{"compound": "MnK2P2", "space_group": "Ibam, no. 72", "method": "DFT (r2SCAN)", "remark": "the magnetic order is undecided", "net magnetization [Bohr magnetons per atom]": 0.60}
{"compound": "CuBiBaS3", "space_group": "P2_1/m, no. 11", "method": "DFT (r2SCAN)", "net magnetization [Bohr magnetons per atom]": 0.00}
{"compound": "TiHgBaSe4", "space_group": "I-4, no. 82", "method": "DFT (r2SCAN)", "net magnetization [Bohr magnetons per atom]": 0.00}
{"compound": "CH3NH3F", "space_group": "R3m, no. 160", "method": "r2SCAN+rVV10", "net magnetization [Bohr magnetons per atom]": 0.00}
{"compound": "TaTl3TeS3", "space_group": "R3m, no. 160", "method": "r2SCAN+rVV10", "net magnetization [Bohr magnetons per atom]": 0.00}
{"compound": "BeHf2SiTe", "space_group": "P-6m2, no. 187", "method": "DFT (r2SCAN)", "net magnetization [Bohr magnetons per atom]": 0.00}
{"compound": "Cu8BaAs4", "space_group": "I4/m, no. 87", "method": "r2SCAN+rVV10", "net magnetization [Bohr magnetons per atom]": 0.00}
{"compound": "LiNaSO4", "space_group": "P1, no. 1", "method": "DFT (r2SCAN)", "net magnetization [Bohr magnetons per atom]": 0.00}
{"compound": "Ti2ZrO", "space_group": "Cmmm, no. 65", "method": "DFT (r2SCAN)", "net magnetization [Bohr magnetons per atom]": 0.00}
{"compound": "VAlBPO8", "space_group": "P2, no. 3", "method": "DFT (r2SCAN)", "net magnetization [Bohr magnetons per atom]": 0.00}
{"compound": "ZrNiSr2O6", "space_group": "R-3, no. 148", "method": "DFT (r2SCAN)", "net magnetization [Bohr magnetons per atom]": 0.00}
{"compound": "Mg3N", "space_group": "P6_3/mmc, no. 194", "method": "DFT (PBE)", "net magnetization [Bohr magnetons per atom]": 0.00}
{"compound": "Li10N3Br", "space_group": "P-6m2", "method": "hybrid DFT (HSE06)", "net magnetization [Bohr magnetons per atom]": 0.00}
{"compound": "Al5CuLi3", "space_group": "P-3m1, no. 164", "method": "DFT (r2SCAN)", "net magnetization [Bohr magnetons per atom]": 0.00}
{"compound": "RuCoBaP2", "space_group": "I-4m2, no. 119", "method": "r2SCAN+rVV10", "net magnetization [Bohr magnetons per atom]": 0.00}
{"compound": "BeCu2SiS4", "space_group": "I-42m, no. 121", "method": "DFT (r2SCAN)", "net magnetization [Bohr magnetons per atom]": 0.00}
{"compound": "AlMgGe", "space_group": "Pnma, no. 62", "method": "DFT (r2SCAN)", "net magnetization [Bohr magnetons per atom]": 0.00}
{"compound": "NaIO2F2", "space_group": "P2/c, no. 13", "method": "r2SCAN+rVV10", "net magnetization [Bohr magnetons per atom]": 0.00}
{"compound": "KLiZn2As2", "space_group": "P-6m2", "method": "DFT (r2SCAN)", "net magnetization [Bohr magnetons per atom]": 0.00}
{"compound": "Ag2SrSnSe4", "space_group": "I222", "method": "r2SCAN+rVV10", "net magnetization [Bohr magnetons per atom]": 0.00}
{"compound": "In2Te2BrCl", "space_group": "Pm, no. 6", "method": "r2SCAN+rVV10", "net magnetization [Bohr magnetons per atom]": 0.00}
{"compound": "suredaite (SnPbS3)", "method": "HSE06+D3", "net magnetization [Bohr magnetons per atom]": 0.00}
{"compound": "PdK2I2Br4", "space_group": "C2/m, no. 12", "method": "r2SCAN+rVV10", "net magnetization [Bohr magnetons per atom]": 0.00}
{"compound": "Sc2(CN2)3", "space_group": "R-3c", "method": "DFT (r2SCAN)", "net magnetization [Bohr magnetons per atom]": 0.00}
{"compound": "LiSi8", "space_group": "Amm2", "method": "DFT (r2SCAN)", "net magnetization [Bohr magnetons per atom]": 0.00}
{"compound": "chalcopyrite AlInAs2", "method": "r2SCAN+rVV10", "net magnetization [Bohr magnetons per atom]": 0.00}
{"compound": "YSe2", "space_group": "P4/nmm, no. 129", "method": "optB86b-vdW", "net magnetization [Bohr magnetons per atom]": 0.00}
{"compound": "Cu15Mg6Li15Sb4", "space_group": "P-3m1, no. 164", "method": "DFT (r2SCAN)", "net magnetization [Bohr magnetons per atom]": 0.00}
{"compound": "orthorhombic perovskite RhSmO3", "method": "DFT (r2SCAN)", "remark": "4f moments left out", "net magnetization [Bohr magnetons per atom]": 0.00}
{"compound": "Ca5P8", "space_group": "P-1, no. 2", "method": "r2SCAN+rVV10", "net magnetization [Bohr magnetons per atom]": 0.00}
{"compound": "β-GaSe", "space_group": "P6_3/mmc, no. 194", "method": "r2SCAN+D4", "net magnetization [Bohr magnetons per atom]": 0.00}
{"compound": "KH4Cl5", "space_group": "I-42m", "method": "r2SCAN+rVV10", "net magnetization [Bohr magnetons per atom]": 0.00}